Computed values

According to DFT (r2SCAN), Cu$_2$LaSi$_2$ (I4/mmm, #139) has a density of 6.28 g/cm³, a cohesive energy of 4.83 eV/atom and a states at Fermi level of 0.28 per eV per atom.
According to DFT (r2SCAN), ZrMnPt6 (P4/mmm) has a density of 17.48 g/cm³, an energy above competing phases of -5 meV/atom, a cohesive energy of 6.18 eV/atom and a states at Fermi level of 0.68 per eV per atom.
According to r2SCAN+rVV10, SO2F2 (P41212) has a density of 2.39 g/cm³, an energy above competing phases of -78 meV/atom and a cohesive energy of 3.78 eV/atom.
At the DFT (r2SCAN) level, MnMgLa$_2$O$_6$ (R$\bar{3}$, #148) shows a density of 6.47 g/cm³, an energy above competing phases of -75 meV/atom and a cohesive energy of 6.17 eV/atom.
Measurements on SnO (P4/nmm) find a density of 6.45 g/cm³ (given as specific gravity) and a cohesive energy of 4.3 eV per atom (heat of atomization of crystalline solid). According to r2SCAN+rVV10, tetragonal stannous oxide has a density of 6.52 g/cm³, an energy above competing phases of 39 meV/atom, a cohesive energy of 4.58 eV/atom and a states at Fermi level of 0.02 per eV per atom.
At the r2SCAN+rVV10 level, TbAgAs2 (Pnma) shows a density of 8.51 g/cm³, an energy above competing phases of 13 meV/atom and a states at Fermi level of 0.12 per eV per atom.
At the DFT (r2SCAN) level, Sc6IrAg5 (Cmmm) shows a density of 7.17 g/cm³, an energy above competing phases of 8 meV/atom, a cohesive energy of 4.22 eV/atom and a states at Fermi level of 0.68 per eV per atom.
At the DFT (r2SCAN) level, Cu$_5$Ni$_4$ (I4/mmm, #139) shows a density of 9.28 g/cm³, an energy above competing phases of 44 meV/atom, a cohesive energy of 4.19 eV/atom and a states at Fermi level of 0.59 per eV per atom.
In experiments on Cd2P2O7 (P-1), the density is 4.886 g/cm³ (X-ray cell). At the DFT (r2SCAN) level, cadmium diphosphate (Cd$_2$P$_2$O$_7$) (C2/m, #12) shows a density of 4.82 g/cm³, an energy above competing phases of -25 meV/atom and a cohesive energy of 4.74 eV/atom.
According to r2SCAN+rVV10, CdC$_4$HO$_4$N$_3$·2H$_2$O (P2$_1$/c, #14) has a density of 2.68 g/cm³, an energy above competing phases of 185 meV/atom and a cohesive energy of 4.70 eV/atom.
Experimentally, Nd3Si2S8Br (C2/c) has a density of 4.261 g/cm³ (single crystal, calculated from the X-ray cell). According to hybrid DFT (HSE06), Nd$_3$Si$_2$S$_8$Br (C2/c, #15) has a density of 4.15 g/cm³ and an energy above competing phases of -6 meV/atom.
According to r2SCAN+rVV10, Zr$_2$InTe$_4$ (P$\bar{3}$m1, #164) has a density of 6.34 g/cm³, a cohesive energy of 4.39 eV/atom and a states at Fermi level of 0.46 per eV per atom.
According to DFT (r2SCAN), Fe2CoAl (F-43m) has a density of 7.04 g/cm³, an energy above competing phases of 69 meV/atom, a cohesive energy of 4.63 eV/atom and a states at Fermi level of 0.80 per eV per atom.
At the r2SCAN+rVV10 level, CoScC$_2$ (P4/nmm, #129) shows a density of 5.35 g/cm³, an energy above competing phases of 2 meV/atom, a cohesive energy of 6.53 eV/atom and a states at Fermi level of 0.11 per eV per atom.
When Ir3Si (I4/mcm) is measured, the density is 18.52 g/cm³ (SeTl type). According to DFT (r2SCAN), Ir3Si (I4/mcm) has a density of 18.32 g/cm³, an energy above competing phases of 28 meV/atom, a cohesive energy of 6.88 eV/atom and a states at Fermi level of 0.60 per eV per atom.
According to DFT (r2SCAN), GaHfGe (Cmcm, #63) has a density of 10.06 g/cm³, an energy above competing phases of 19 meV/atom, a cohesive energy of 4.85 eV/atom and a states at Fermi level of 0.36 per eV per atom.
At the DFT (r2SCAN) level, ZrIr$_2$Si (Cmcm, #63) shows a density of 13.49 g/cm³, an energy above competing phases of 35 meV/atom, a cohesive energy of 7.14 eV/atom and a states at Fermi level of 0.56 per eV per atom.
At the DFT (PBEsol) level, NiCoSi$_4$ (P4/mmm, #123) shows a density of 5.03 g/cm³, an energy above competing phases of -22 meV/atom and a states at Fermi level of 0.18 per eV per atom.
At the HSEsol level, Hg$_4$CaCs$_7$Ge$_4$Te$_{16}$ (P1, #1) shows a density of 5.81 g/cm³ and an energy above competing phases of 61 meV/atom.
According to DFT (r2SCAN), Lu2Ni4SiP3 (P4mm) has a density of 8.60 g/cm³, an energy above competing phases of 30 meV/atom, a cohesive energy of 5.21 eV/atom and a states at Fermi level of 0.34 per eV per atom.
According to HSEsol, TiCa$_{15}$Sr$_8$Sb$_{16}$ (Cm, #8) has a density of 3.91 g/cm³ and an energy above competing phases of 23 meV/atom.
According to r2SCAN+rVV10, ordered Zr$_{0.75}$Ti$_{0.25}$O$_2$ (I$\bar{4}$2m, #121) has a density of 5.66 g/cm³, an energy above competing phases of 18 meV/atom and a cohesive energy of 7.48 eV/atom.
At the DFT (r2SCAN) level, MoBa$_{16}$Ge$_{16}$Si$_{15}$ (R3, #146) shows a density of 5.00 g/cm³, an energy above competing phases of 110 meV/atom and a cohesive energy of 4.00 eV/atom.
In the lab, CdS (phase not stated) shows a cohesive energy of 2.78 eV per atom (atomization energy per formula unit). In the lab, CdS (wurtzite, zincblende) shows a density of 4.82 g/cm³ (300 K). At the DFT (r2SCAN) level, NaCl-type cadmium(II) sulfide shows a density of 5.92 g/cm³, an energy above competing phases of 84 meV/atom and a cohesive energy of 2.73 eV/atom.